DFT results

Compound & Space group & Theory & Remark & Result \\
\hline
CoV$_2$BaO$_8$ & #147 & GGA-PBEsol & doubtful & C44 41.93 GPa; Poisson's ratio ν$_H$ in the Hill approximation 0.139; polycrystalline longitudinal sound velocity 4.287 km/s; polycrystalline transverse sound velocity 2.776 km/s; Debye temperature (elastic) 380.3 K \\
Ni$_9$Zr$_2$Y & #166 & SevenNet-l3i5 (machine-learned potential) & - & C44 51.34 GPa; Poisson's ratio ν$_H$ in the Hill approximation 0.352; polycrystalline longitudinal sound velocity 5.506 km/s; polycrystalline transverse sound velocity 2.629 km/s; Debye temperature (elastic) 367.3 K \\
InRh$_8$ & #139 & PET-OMat-S (machine-learned potential) & - & C44 121.1 GPa; Poisson's ratio ν$_H$ in the Hill approximation 0.298; polycrystalline longitudinal sound velocity 5.422 km/s; polycrystalline transverse sound velocity 2.906 km/s; Debye temperature (elastic) 394.1 K \\
AlNi$_4$ & #87 & PET-OMat-S (machine-learned potential) & - & C44 116.2 GPa; Poisson's ratio ν$_H$ in the Hill approximation 0.314; polycrystalline longitudinal sound velocity 6.132 km/s; polycrystalline transverse sound velocity 3.193 km/s; Debye temperature (elastic) 476.0 K \\
NiPdP & #129 & MACE-MPA-0 (machine-learned potential) & doubtful: the cell is unstable against strain in DFT & C44 24.25 GPa; Poisson's ratio ν$_H$ in the Hill approximation 0.413; polycrystalline longitudinal sound velocity 4.571 km/s; polycrystalline transverse sound velocity 1.763 km/s; Debye temperature (elastic) 253.8 K \\
RhFeSrAs$_2$ & #119 & PET-OMat-S (machine-learned potential) & - & C44 23.76 GPa; Poisson's ratio ν$_H$ in the Hill approximation 0.307; polycrystalline longitudinal sound velocity 4.005 km/s; polycrystalline transverse sound velocity 2.113 km/s; Debye temperature (elastic) 261.2 K \\
InZnHfSc & #99 & MACE-MPA-0 (machine-learned potential) & - & C44 65.49 GPa; Poisson's ratio ν$_H$ in the Hill approximation 0.289; polycrystalline longitudinal sound velocity 4.107 km/s; polycrystalline transverse sound velocity 2.236 km/s; Debye temperature (elastic) 272.8 K \\
Zn$_2$RhTa & #35 & PET-MAD-S 1.6 (machine-learned potential) & doubtful: it relaxed to a cell whose proportions differ from the given one's by over 8% & C44 95.66 GPa; Poisson's ratio ν$_H$ in the Hill approximation 0.305; polycrystalline longitudinal sound velocity 4.325 km/s; polycrystalline transverse sound velocity 2.292 km/s; Debye temperature (elastic) 310.7 K \\
Al$_2$Ni$_2$PtCo & #99 & PET-OMat-S (machine-learned potential) & - & C44 124.6 GPa; Poisson's ratio ν$_H$ in the Hill approximation 0.362; polycrystalline longitudinal sound velocity 5.037 km/s; polycrystalline transverse sound velocity 2.342 km/s; Debye temperature (elastic) 339.3 K \\
Mg3Y3PdCu2 & P-62m & SevenNet-0 (machine-learned potential) & - & C44 19.20 GPa; Poisson's ratio ν$_H$ in the Hill approximation 0.410; polycrystalline longitudinal sound velocity 3.919 km/s; polycrystalline transverse sound velocity 1.528 km/s; Debye temperature (elastic) 185.3 K \\
TaCaN$_2$ & #166 & PET-MAD-S 1.6 (machine-learned potential) & - & C44 135.2 GPa; Poisson's ratio ν$_H$ in the Hill approximation 0.223; polycrystalline longitudinal sound velocity 6.818 km/s; polycrystalline transverse sound velocity 4.069 km/s; Debye temperature (elastic) 583.9 K \\
Pt$_4$Co & #166 & MEAM (force field) & - & C44 65.10 GPa; Poisson's ratio ν$_H$ in the Hill approximation 0.378; polycrystalline longitudinal sound velocity 4.383 km/s; polycrystalline transverse sound velocity 1.944 km/s; Debye temperature (elastic) 267.9 K \\
Ba2Zn2SiSn & P-6m2 & PET-OMAD-S (machine-learned potential) & - & C44 27.02 GPa; Poisson's ratio ν$_H$ in the Hill approximation 0.227; polycrystalline longitudinal sound velocity 3.772 km/s; polycrystalline transverse sound velocity 2.242 km/s; Debye temperature (elastic) 242.6 K \\
K5CuBi2 & R-3m & GGA-PBEsol & - & C44 0.90 GPa; maximum zone-centre phonon frequency ω$_{max}$ of the modelled cell 220.2 cm⁻¹; Poisson's ratio ν$_H$ in the Hill approximation 0.369 \\
Cu$_2$Pd$_3$ & #123 & SevenNet-0 (machine-learned potential) & - & C44 77.51 GPa; Poisson's ratio ν$_H$ in the Hill approximation 0.397; polycrystalline longitudinal sound velocity 4.423 km/s; polycrystalline transverse sound velocity 1.825 km/s; Debye temperature (elastic) 254.4 K \\
Mg$_4$Ca$_3$ & #176 & PET-OMat-S (machine-learned potential) & - & C44 9.63 GPa; Poisson's ratio ν$_H$ in the Hill approximation 0.370 \\
VNb$_2$TaN$_4$ & #156 & MACE-MPA-0 (machine-learned potential) & - & C44 76.20 GPa; Poisson's ratio ν$_H$ in the Hill approximation 0.325; polycrystalline longitudinal sound velocity 7.286 km/s; polycrystalline transverse sound velocity 3.711 km/s; Debye temperature (elastic) 566.5 K \\
MgCa$_2$Ba & #123 & PET-OMAD-S (machine-learned potential) & - & C44 13.73 GPa; Poisson's ratio ν$_H$ in the Hill approximation 0.240; polycrystalline longitudinal sound velocity 3.372 km/s; polycrystalline transverse sound velocity 1.973 km/s; Debye temperature (elastic) 191.0 K \\
Bi$_2$CoLa$_4$ & #139 & SevenNet-l3i5 (machine-learned potential) & - & C44 3.69 GPa; Poisson's ratio ν$_H$ in the Hill approximation 0.413; polycrystalline longitudinal sound velocity 2.942 km/s; polycrystalline transverse sound velocity 1.133 km/s; Debye temperature (elastic) 118.5 K \\
SnSc$_2$MgO$_6$ & #164 & MACE-MPA-0 (machine-learned potential) & doubtful: it relaxed to a cell whose proportions differ from the given one's by over 8% & C44 27.03 GPa; Poisson's ratio ν$_H$ in the Hill approximation 0.271; polycrystalline longitudinal sound velocity 4.718 km/s; polycrystalline transverse sound velocity 2.643 km/s; Debye temperature (elastic) 368.3 K \\
MnFrBr$_3$ & #194 & r2SCAN meta-GGA & not the ground state & C44 3.74 GPa; maximum site-projected spin moment 4.603 Bohr magnetons; orbital magnetic moment of the most magnetic element 0.013 Bohr magnetons; Poisson's ratio ν$_H$ in the Hill approximation 0.294; polycrystalline longitudinal sound velocity 2.189 km/s; polycrystalline transverse sound velocity 1.183 km/s \\
Sc$_2$Te$_3$ & #148 & GGA-PBEsol & - & C44 31.32 GPa; Poisson's ratio ν$_H$ in the Hill approximation 0.220; polycrystalline longitudinal sound velocity 3.660 km/s; polycrystalline transverse sound velocity 2.193 km/s; Debye temperature (elastic) 235.8 K \\
NiRu$_4$Hf$_5$ & #123 & MACE-MPA-0 (machine-learned potential) & - & C44 59.30 GPa; Poisson's ratio ν$_H$ in the Hill approximation 0.325; polycrystalline longitudinal sound velocity 4.485 km/s; polycrystalline transverse sound velocity 2.285 km/s; Debye temperature (elastic) 297.2 K \\
InCuNi$_2$ & #139 & SevenNet-0 (machine-learned potential) & - & C44 56.77 GPa; Poisson's ratio ν$_H$ in the Hill approximation 0.396; polycrystalline longitudinal sound velocity 4.656 km/s; polycrystalline transverse sound velocity 1.932 km/s; Debye temperature (elastic) 275.1 K \\